| Formula | System | Theory | Remark | W 4f7/2 binding energy (referenced to the Fermi level, calibrated to one measured line) [eV] | W 4f7/2 core-level shift with respect to the substrate line [eV] |
|---|---|---|---|---|---|
| adsorbate-free W (110) facet | surface W atom (bonded to H and 10 W, and to B of the adsorbate; level with the adsorbate-free surface's top heavy atom; one of 3 alike) beside the adsorbed product of the step BH3 → BH2* + H*, adsorption density 0.88 nm⁻² | PBEsol ΔSCF on r2SCAN+rVV10 geometries | its lab check passed, but had no case like this; the product may have lower forms | 31.29 | -0.10 |